Simulation summary

When Pd3InSnBi in R3 is calculated with OFR2 (remark: doubtful: it includes the strain energy of another functional's geometry), the formation enthalpy is -0.3 eV/atom.

We ran SevenNet-l3i5 (machine-learned potential) on Na2CdBr4 in Cmmm (-1.5% [001] uniaxial strain) and found that its mean atomic volume is 31 A^3/atom.

We ran SevenNet-l3i5 (machine-learned potential) on Ta2CoAl3 in R-3m and found that its formation enthalpy is -0.4 eV/atom.

We ran DFT-r2SCAN on Sc2SiO5 in Pnma and found that its CBM effective mass is 1.76 m0.